First-principles data

With r2SCAN, we obtain for polar orthorhombic zirconium oxide a first-shell Zr bond distance (max.) of 2.268 Å.

Calculations on Ge1 Si1 Ta2 Zr2 (Imma) ((001)-plane biaxial strain: -1%) with r2SCAN yield a first-shell Zr bond distance (max.) of 2.830 Å and a perpendicular strain ε_⊥ along the (001) normal of 0.471 %.

With r2SCAN, we obtain for Co1 Hf1 Ni1 Zr1 (Amm2) ((001)-plane biaxial strain: +2%) a first-shell Zr bond distance (max.) of 2.694 Å and a perpendicular strain ε_⊥ along the (001) normal of -2.790 %.